DFT results

## NH$_3$ adsorbed on single-layer WS$_2$ without a substrate, coverage 0.72 per nm², intact
RPA+rSE@PBEsol//r2SCAN+rVV10 results
remark: not checked against measurements
adsorption energy (negative if bound): -0.17 eV

## gaseous InCl(NMe2), name: chloro(dimethylamido)indium
ωB97M-V//ωB97X-D3(BJ) results
contribution of indium 5s atomic orbitals to the molecular orbital that loses an electron on vertical ionization: 47 %
contribution of chlorine 3p atomic orbitals to the molecular orbital that loses an electron on vertical ionization: 26 %
contribution of indium 5p atomic orbitals to the molecular orbital that loses an electron on vertical ionization: 13 %
contribution of nitrogen 2p atomic orbitals to the molecular orbital that loses an electron on vertical ionization: 6 %
√⟨r²⟩ of the orbital emptied upon vertical ionization: 2.1 Å

## gas-phase CO elimination from Ir(CO)$_2$⁻ yielding Ir(CO)⁻
ωB97M-V//ωB97X-D3(BJ) results
remark: not checked against measurements; unsure, as CCSD(T) disagrees; includes a large, rough spin-orbit shift
dissociation energy at 0 K: 2.70 eV

## amorphous HfO$_2$ with 6.7 OH/nm², reaction C6H11* + H2 → C6H12 + H* at a full inhibitor layer of 3-hexyne (bound by hexyne + H* → C6H11*; 2.5 per nm²), 1.19 nm² cell
optB88-vdW//r2SCAN+rVV10 results
remark: r2SCAN+rVV10 missed its lab check on layers' densities and losses; one patch of a glass that a learned potential made
ΔE$_{rxn}$ (separated reactants → separated products): -0.03 eV

## α-Al$_2$O$_3$ in #167, complex of a C atom occupying an Al lattice site and a Cl atom occupying an O lattice site ($\mathrm{C_{Al}}$–$\mathrm{Cl_{O}}$), charge +2, C1 symmetry, local vibrational mode: the 2nd highest of 3
DFT-r2SCAN results
remark: its lab check passed, but had no case like this
harmonic isotopic shift Δν relative to ¹²C on ¹³C labeling of the defect's C atom: -41.5 cm⁻¹

## the gas-phase dissociative ionization e⁻ + InMe3(PMe3) → InMe2(PMe3) + CH3⁺ + 2 e⁻
B2GP-PLYP-D3(BJ)//ωB97X-D3(BJ) results
remark: not checked against measurements
thermodynamic threshold (T = 0 K): 12.53 eV

## amorphous InGaZnO4, Zn atom (bonded to 5 O; 2.37 Å from the defect) at interstitial H (charge -1; as H on metal; nearest metals Zn at 1.7 Å, In at 1.9 Å, Zn at 2.4 Å, In at 3.1 Å and Ga at 3.5 Å)
LAK on r2SCAN geometries results
remark: such values missed their lab check; a learned potential made the glass; usually not the lowest form at this charge
⁶⁷Zn NQCC (C_Q): -12.3 MHz

## coherently strained Rh on Ir(110)
r2SCAN+rVV10 results
in-plane biaxial strain relative to the film's own bulk fcc (110) (positive = tensile): 1.2 %

## atomic N adsorbed on Si-terminated MnP-type RhSi(011) (axes b < a < c)
RPBE//rev-vdW-DF2 results
remark: the same calculation in rev-vdW-DF2 missed its lab check
formation energy ΔE$_f$ with respect to gaseous NH$_3$ and H$_2$: 1.82 eV

## N on O's site in amorphous In-Ga oxide (In:Ga = 1:2), at an O site originally bonded to Ga at 1.87 Å, Ga at 1.88 Å, Ga at 2.04 Å, Fermi level at the conduction band minimum, against ½N2 and ½O2
DD-PBE0 results
remark: a learned potential made the glass; not checked against measurements, and a related check on crystals missed; one site in one model
ΔE$_f$ (charge +1): 5.63 eV
ΔE$_f$ (charge -1): 3.09 eV

## a free-standing (100) film of 4 cation layers cut from monoclinic (P21/c) ZrO2, bare
r2SCAN on r2SCAN+rVV10 geometries results
remark: not checked against measurements
γ$_{surf}$ (mean of both faces): 1.72 J m-2
energy with respect to the bulk monoclinic (P21/c) phase: 745.0 meV per cation
absolute vacuum-level difference between the two surfaces: 0.02 eV

## Ti(NH)Cl$_3$* → Ti(NH)Cl$_2$* + Cl* on N/Ti-terminated TiN(100)
RPBE//rev-vdW-DF2 results
remark: this method puts whole depositions too far uphill
Δ$_r$E for separately adsorbed species: 0.33 eV

## gaseous AlMe(SiMe3), name: methyl(trimethylsilyl)aluminium
ωB97M-V//ωB97X-D3(BJ) results
contribution of aluminum 3p atomic orbitals to the molecular orbital that loses an electron on vertical ionization: 51 %
contribution of aluminum 3s atomic orbitals to the molecular orbital that loses an electron on vertical ionization: 17 %
contribution of silicon 3p atomic orbitals to the molecular orbital that loses an electron on vertical ionization: 9 %
contribution of carbon 2p atomic orbitals to the molecular orbital that loses an electron on vertical ionization: 8 %
contribution of hydrogen 1s atomic orbitals to the molecular orbital that loses an electron on vertical ionization: 4 %
vacated-MO fraction outside the free atoms' occupied AO shells (vertical ionization): 7 %

## wurtzite ZnO with 16.7% Na and 16.7% Al on the cation sublattice, stress-free, one quasi-random Zn32Na8Al8O48 cell
DFT-HSE06 results
remark: not checked against measurements
thickness-mode electromechanical coupling coefficient kt²: 6.5 %

## alpha-quartz SiO$_2$ in #154, Cu at an interstitial site ($\mathrm{Cu_{i}}$), net spin 1 μB at charge 0 and 0 μB at charge -1, in a metastable form at charge -1
DD-r2SCAN results
remark: one charge is never the lowest (negative U); from an extrapolated curve; such barriers missed their lab check, and real ones can be far lower
classical barrier to electron trapping by the defect in charge state 0, from configuration-coordinate curves: 0.22 eV

## hcp Ru(0001) / 1 atomic plane of bcc Ta(110) / hcp Ru(0001) junction, listed from the bottom up, matched at 11:9:11 surface cells, strained by up to 0.1%, each crystal's close-packed rows turned from the last one's by 5° then 5°
DFT-r2SCAN results
remark: an idealized interface
areal Bader charge density of the bottom Ru: -5.5 e/nm²
Bader net charge per nm² of interface, Ta: 11.1 e/nm²
top Ru net Bader charge per unit interface area: -5.5 e/nm²

## RP-phase Sr$_3$Ti$_2$O$_7$, (001) film at -2% biaxial strain, space group Ccce, the ideal Ruddlesden-Popper cell's axes a ≤ b
PBEsol on r2SCAN+rVV10 geometries results
remark: not checked against measurements
mean Z*$_{aa}$(Sr): 2.45 e
average Z*$_{bb}$(Sr): 2.45 e
⟨Z*$_{cc}$⟩ of Sr: 2.68 e
mean Z*$_{aa}$(Ti): 7.29 e
average Z*$_{bb}$(Ti): 7.29 e
⟨Z*$_{cc}$⟩ of Ti: 5.58 e

## missing O atom near the interface of amorphous HfO$_2$ with amorphous In$_2$O$_3$, 5.4 Å into the amorphous HfO2 from interface 1
TASK results
remark: one site in one model; one charge is only metastable; the same calculation in HSE06 missed its lab check
ε(+1/0) − E$_{VBM}$, a-In$_2$O$_3$: 2.95 eV

## breakup of surface-bound CH$_2$C into adsorbed CH$_2$ and a C adatom on the ruthenium/silicon-terminated (110) face of RuSi with the CsCl crystal structure
harmonic transition-state theory on optB88-vdW//rev-vdW-DF2 results
remark: the same calculation in rev-vdW-DF2 missed its lab check on barriers
log10 of the rate constant of the forward reaction in s⁻¹ at 200 °C: -10.0
log10 of the rate constant of the forward reaction in s⁻¹ at 300 °C: -6.0
log10 of the rate constant of the forward reaction in s⁻¹ at 400 °C: -3.1
log₁₀(k_−1/s⁻¹), reverse step, per site with θ = 1 for each reacting adsorbate, T = 300 °C: 4.7

## Σ73 (981)[-111] symmetric tilt grain boundary in bcc W
RPBE results
remark: not checked against measurements
interfacial work of separation: 4.65 J m-2

## amorphous In-Zn oxide (In:Zn = 1:5), O atom (bonded to 4 Zn; 2.79 Å from the defect) at interstitial H (charge -1; as H on metal; nearest metals Zn at 1.7 Å, Zn at 1.9 Å, Zn at 2.3 Å, Zn at 2.6 Å and Zn at 3.1 Å)
DFT-r2SCAN results
remark: such values missed their lab check; a learned potential made the glass; usually not the lowest form at this charge
¹⁷O quadrupole coupling constant (C_Q): 2.68 MHz
quadrupolar asymmetry parameter η$_Q$: 0.20

## conversion of adsorbed cyclic CCCHCHCH into adsorbed CCHCHCHC on TaSi$_2$(10-12) with Si termination
rev-vdW-DF2 results
remark: not checked against measurements; the surface itself rearranges
Δ$_r$E for separately adsorbed species: -0.02 eV

## individual ruthenium atom adsorbed on the (110) surface of molybdenum under an equibiaxial compressive strain of 3%
r2SCAN+rVV10 results
remark: not checked against measurements
hopping barrier along the easiest diffusion direction: 0.759 eV

## the gas-phase reaction ScCl3 → ScCl2 + Cl
a collision-limit estimate on r2SCAN-D4//PBE0-D3(BJ) results
remark: not checked against measurements
log10 of an upper bound on the high-pressure rate constant in s⁻¹ at 200 °C: -38.5
log10 of an upper bound on the high-pressure rate constant in s⁻¹ at 300 °C: -28.8
log10 of an upper bound on the high-pressure rate constant in s⁻¹ at 400 °C: -22.0